Calculated properties

tetragonal AlVPd2 in P4/mmm by r2SCAN → ρλ perpendicular to the c-axis 7.692 10⁻¹⁶ Ω m², bulk resistivity × MFP, c direction 8.973 10⁻¹⁶ Ω m²
Mo2GaC in P-6m2 by r2SCAN → E_f -0.09 eV atom⁻¹
trigonal TaTi2SiC4 in P3m1, -2.4% axial strain in the [0001] direction by HSEsol → N(E) within ~0.2 eV of EF 0.187 states/eV per atom, ΔE vs. the undeformed cell 4.739 meV atom⁻¹, σ (uniaxial, tension positive) -4.900 GPa
hexagonal AgAuAl2O4 in P-6m2, +3% axial strain in the [0001] direction by r2SCAN → average strain perpendicular to the loading direction -0.519 %